Computed values

[r²SCAN+rVV10] Zn0.67Mg0.33O:Y with compensating cation vacancies, layered hexagonal with the layers fixed flat, cation-site fractions 8.33% Y and 4.17% vacant, stress-free, one quasi-random Zn26Mg16Y4O48 cell: Zn effective coordination number = 4.6, average bond length of Zn = 2.042 Å, Mg effective coordination number = 4.7, average bond length of Mg = 2.030 Å, Y effective coordination number = 4.4, average bond length of Y = 2.171 Å
[r²SCAN + a Boltzmann size-effect model] α-Ta, (111) top surface, current along [10-1], single crystal with fully diffuse surfaces (remark: not checked against measurements): ρ(295 K) of a square wire, w = h = 5 nm = 22.2 μΩ-cm, ρ(295 K) of a square wire, w = h = 10 nm = 17.9 μΩ-cm, ρ(295 K) of a square wire, w = h = 20 nm = 15.8 μΩ-cm
[GGA-PBEsol] Zr2Si in #140, Cl substituting for Zr in an off-center position (remark: not checked against measurements): ΔEf relative to the most stable Cl site (Zr-rich limit set by E_f = 0 for a native defect) = 5.04 eV, ΔEf relative to the most stable Cl site (Si-rich limit set by E_f = 0 for a native defect) = 0.00 eV, defect formation energy relative to the lowest-energy Cl site, with chemical potentials halfway between their extremes = 2.28 eV
[r²SCAN on HSE06 geometries] ZrHfO4 in #7, H–F defect pair (H_i–F_O), polar orthorhombic phase, Hf and Zr in alternate (001) planes, charge -1, spin 1/2, on the O site with 1 Hf and 2 Zr at a mean 2.11 Å, about C1 symmetry, nucleus: Zr with 1 H at 2.04 Å, 6 O at 2.06 to 2.55 Å and 1 F at 2.50 Å, 3.51 Å from the atom with the most spin (remark: hardly checked against measurements for such a metal; this charge is never the stable one; much of the isotropic part may be the PAW potential's error; the isotropic part is numerically unsure by about 3 MHz; the orbital term is left out, and may be large; the isotropic part lacks core polarization; in a test radical the isotropic part was over 25% off the all-electron value): isotropic ⁹¹Zr HFCC = 15.9 MHz
[r²SCAN+rVV10] otherwise hydrogen-covered silicon (001)-(2×1) surface, reaction SiH2Cl* + H* → SiH2* + HCl(g) (elimination from an adsorbed fragment; the group's Cl leaves with the other site's H, and its Si atom bonds to that site) at neighbouring atoms of two dimers in one row (Ge-SiH2Cl and Ge-H), 2.36 nm² cell: transition-state interatomic distance of the Cl–H bond made in the reaction = 1.80 Å, transition-state interatomic distance of the Si–Ge bond made in the reaction = 2.84 Å, d(Si–Cl) at the TS (bond cleaved) = 2.67 Å, d(Ge–H) at the TS (bond cleaved) = 1.83 Å, lower bound on the TS imaginary frequency = 599 cm⁻¹
[HSE06 on r²SCAN geometries] a-In–Ga–Zn–O with cation ratio In:Ga:Zn = 1:1:2, O atom (bonded to 1 In, 1 Ga and 2 Zn; 3.55 Å from the defect) at interstitial H (charge -1; as a hydroxyl; nearest metals Zn at 2.3 Å, Zn at 2.5 Å, Zn at 2.6 Å, In at 2.9 Å and Zn at 2.9 Å) (remark: such values missed their lab check; a learned potential made the glass; it may ionize in a larger cell; metals trap two of the electrons, and in HSE06 such forms are almost never as stable as charge +1; includes a lasting rearrangement of the glass; the sign means little, as η is near 1): ¹⁷O quadrupolar coupling constant C_Q = 2.27 MHz
[transition-state theory on HSE06-D3(BJ)//r²SCAN+rVV10] β-Si3N4(0001) with 6.0 NH2 and 6.0 NH per nm², reaction N-SiCl3* + N2H4 → N-SiCl2(NHNH2)* + HCl (co-reactant's ligand exchange; following N-H* + SiCl4 → N-SiCl3* + HCl; the grafted Si is bonded to one NH of the surface), 1.50 nm² cell (remark: r2SCAN+rVV10 missed its lab check on barriers; the products lie above the transition state): base-10 logarithm of the per-site rate (s⁻¹, per free site) of barrier crossing from the gas at 1 Torr and 100 °C = -1.4, base-10 logarithm of the per-site rate (s⁻¹, per free site) of barrier crossing from the gas at 1 Torr and 200 °C = -1.0, base-10 logarithm of the per-site rate (s⁻¹, per free site) of barrier crossing from the gas at 1 Torr and 300 °C = -0.6, base-10 logarithm of the per-site rate (s⁻¹, per free site) of barrier crossing from the gas at 1 Torr and 400 °C = -0.4, log10 of the surface reaction rate constant in s⁻¹, starting from the adsorbed state, at 100 °C = 4.2, log10 of the surface reaction rate constant in s⁻¹, starting from the adsorbed state, at 200 °C = 6.2
[r²SCAN + a Boltzmann size-effect model] Pd2B in #58, (011) top surface, current along [100], single crystal with fully diffuse surfaces (remark: not checked against measurements; its bulk resistivity comes from a calculation that missed its lab check): ρ_film (5 nm, 295 K) = 20.5 μΩ-cm, ρ_film (10 nm, 295 K) = 15.2 μΩ-cm, ρ_film (20 nm, 295 K) = 12.4 μΩ-cm